DFT results

Formula & Symmetry & Case & Theory & Remark & Result \\
\hline
ordered Si$_{0.5}$Ge$_{0.5}$ & F-43m, No. 216 & Ge PKA, 144-atom simulation box at 0 K, 4 bonded Si neighbours, knock-on along [1 0.08 0.09] at 55° to the direction towards one of them, Si atom 4.4 Å forward along the recoil axis and 1.4 Å off it & r2SCAN molecular dynamics & not checked against measurements & stored energy E$_{stored}$ of the relaxed displacement damage from a primary knock-on atom of 20.6 eV 6.86 eV \\
clean ruthenium (0001) surface & - & reaction RuO4 → RuO3* + O* at a full inhibitor layer of trichloro(propyl)silane (bound by Si(nPr)Cl3 → SiC3H7Cl* + 2 Cl*; 1.3 per nm²), lateral cell area: 1.57 nm² & optB88-vdW//r2SCAN+rVV10 & not checked against measurements; from a constrained structure, not a true saddle; its electronic state is in doubt & ΔE$_{TS}$ (vs. separated reactants) -4.41 eV; change in transition-state energy due to the inhibitor (inhibited − uninhibited, most favorable site on each) 0.15 eV \\
SiH$_{3}$⁻ formation from Nb(SiH$_{3}$)Cl$_{4}$ by gas-phase DEA with loss of neutral NbCl$_{4}$ & - & - & B2GP-PLYP-D3(BJ)//ωB97X-D3(BJ) & not checked against measurements & 0 K thermochemical threshold energy 0.31 eV \\
unsupported 14-cation-layer slab model of the (01-12) surface of α-Ga$_{2}$O$_{3}$ (corundum, R-3c) & - & indexed with a = 5.0 Å, b = 5.0 Å, c = 13.4 Å, no adsorbates & r2SCAN+rVV10 & not checked against measurements & effective coordination number in cation layer 1 from the surface, averaged over both faces 4.7; effective coordination number in cation layer 2 from the surface, averaged over both faces 5.75; effective coordination number in cation layer 3 from the surface, averaged over both faces 5.7; effective coordination number in cation layer 4 from the surface, averaged over both faces 5.7; effective coordination number in cation layer 5 from the surface, averaged over both faces 5.75; effective coordination number in cation layer 6 from the surface, averaged over both faces 5.7 \\
Ga-doped antipolar orthorhombic Pbca Hf$_{0.5}$Zr$_{0.5}$O$_{2}$ with 6.25% Ga on the cation sites and 1.56% charge-compensating O vacancies on the O sites & - & in-plane lattice fixed to the polar phase's (001) plane at 0% biaxial strain, most stable orientation of this phase, one Hf$_{15}$Zr$_{15}$Ga$_{2}$O$_{63}$ special quasirandom structure & r2SCAN+rVV10 & - & cell volume normalised by the number of cation sites 32.98 Å³; mean in-plane stress (tensile positive) -0.6 GPa \\
hydroxylated monoclinic HfO$_{2}$(-111) surface (2.3 terminal OH/nm², 2.3 bridging OH/nm²) & - & Hf atom (bonded to 3 N and 5 C) of intact adsorbed HfCp(NMe2)3, θ = 0.76 nm⁻² & HSE06 ΔSCF on r2SCAN+rVV10 geometries & its lab check passed, but had no case like this; less sure for a transition metal in a compound & Hf 4f7/2 CLS relative to the substrate component -0.12 eV \\
a-In-Ga-O (cation ratio In:Ga = 1:5) & - & O atom (neighbours Ga at 1.84 Å (which has 4 O), Ga at 1.93 Å (6 O), Ga at 1.93 Å (5 O); 3.26 Å from the defect) at an O vacancy (charge 0; the missing O was bonded to 1 In and 3 Ga; nearest metals Ga at 1.3 Å, In at 2.2 Å, Ga at 2.4 Å, Ga at 3.0 Å and In at 3.5 Å) & r²SCAN & such values missed their lab check; a learned potential made the glass; the sign means little, as η is near 1 & nuclear quadrupole coupling constant C_Q of ¹⁷O -4.41 MHz; quadrupole asymmetry parameter η 0.94 \\
Bi adatom on a free-standing 1H-WS$_{2}$ monolayer containing a single top-layer S vacancy & - & adsorption geometry, approach from the underside & r2SCAN+rVV10 & this method missed its lab check & signed height from the midplane of the layer, positive above -4.71 angstrom \\